1. Hg<sub>4</sub>I in C2/m, no. 12: r2SCAN+rVV10 average QTAIM atomic volume of Hg 26.7 Å3, average QTAIM atomic volume of I 39.1 Å3
2. Zr<sub>3</sub>La<sub>2</sub>Si<sub>4</sub> in P2<sub>1</sub>/c, no. 14: r²SCAN 44 component of the elastic stiffness tensor in Voigt notation 59.7 GPa, 55 component of the elastic stiffness tensor in Voigt notation 61.0 GPa, 66 component of the elastic stiffness tensor in Voigt notation 76.9 GPa, 15 component of the elastic stiffness tensor in Voigt notation -6.2 GPa, 25 component of the elastic stiffness tensor in Voigt notation 0.9 GPa, 35 component of the elastic stiffness tensor in Voigt notation -1.9 GPa
3. UHgBr<sub>3</sub> in R-3, no. 148: r2SCAN+rVV10 mercury 5d occupation number per atom 10, occupied Hg 5d band centre relative to the VBM -6.49 eV, uranium 6d occupation number per atom 1.8, uranium 5f occupation number per atom 3.3, occupied U 5f band centre relative to the VBM -0.16 eV, bromine 4p occupation number per atom 5.3
4. Sc3Al5O12 in Ia-3d: r²SCAN average Bader charge of Sc 2.15 e, average Bader charge of Al 2.57 e, average Bader charge of O -1.61 e
5. IrRbCl<sub>6</sub> in R-3m, no. 166: r2SCAN+rVV10 mean Ir spin magnetic moment including the spin polarization it induces 2 μ_B
6. Y<sub>4</sub>SiCSb in Cmcm, no. 63: r²SCAN formation enthalpy -0.82 eV atom⁻¹
7. BaSr5Au4 in C2/m: r²SCAN principal component of the electric field gradient at the barium site 6.05 ×10²¹ V/m², Ba-site field-gradient asymmetry parameter 0.07, Ba quadrupolar coupling magnitude 34.6 MHz, maximum barium nuclear quadrupole resonance (NQR) frequency 17.3 MHz
8. PuRb<sub>3</sub>F<sub>6</sub> in C2, no. 5: r²SCAN saturation magnetization 0.27 T
9. Cu<sub>3</sub>GdPb<sub>2</sub>Sr<sub>2</sub>O<sub>8</sub> in P4/mmm, no. 123: r²SCAN density of states effective mass for electrons 1.5 mₑ, conduction-band effective DOS at 300 K 4.5e+19 per cm³, energy of the next same-spin conduction band above the lowest conduction band 0.00 eV, m<sub>h</sub> 0.61 mₑ, valence-band density-of-states effective mass 2.7 mₑ, effective DOS N<sub>v</sub> (T = 300 K) 1.1e+20 per cm³
10. Pd<sub>8</sub>Ti<sub>2</sub>As in Immm, no. 71: r²SCAN worst-axis resistivity scaling figure of merit ρ<sub>0</sub> × λ 63.6 ×10⁻¹⁶ Ω m²
11. CsGeVF6 in P1, No. 1: r2SCAN+U μ_V 1.45 μ_B
12. TlLi<sub>2</sub>KF<sub>6</sub> in R3, no. 146: r2SCAN shifted to the HSE06 gap static refractive index n(0) 1.53, electronic dielectric constant 2.34, refractive index at a wavelength of 589 nm 1.55, long-wavelength birefringence 0.025, Δn(589 nm) 0.027, ν<sub>d</sub> 44